Calculated properties

formula	symmetry	case	method	remark	result
Cu3Au-type NaPb₃	-	r2SCAN-optimized geometry	r2SCAN + Boltzmann transport with a constant relaxation time	this method missed its lab check on Hall coefficients for a constant mean free path	initial slope dρ_H/dB of the ordinary Hall resistivity at 295 K (negative if electron-like) -1.04 ×10⁻¹⁰ m³/C
SrPd₂Bi₂	P4/nmm, no. 129	r2SCAN-optimized geometry	LAK + Boltzmann transport with a constant relaxation time	the same calculation in r2SCAN missed its lab check on Hall coefficients for a constant mean free path; without dispersion, so weakly bound layers or chains may lie too far apart; a component's sign depends on the scattering that is assumed; so anisotropic that a polycrystal's value can lie far from the mean	ordinary R_H (B ∥ a, B → 0, 295 K) 4.62 ×10⁻¹⁰ m³/C; R_H (ordinary, B → 0, B ∥ c, T = 295 K, negative if electron-like) -0.895 ×10⁻¹⁰ m³/C; low-field ordinary Hall constant at 295 K, averaged over field directions (positive if hole-like) 2.78 ×10⁻¹⁰ m³/C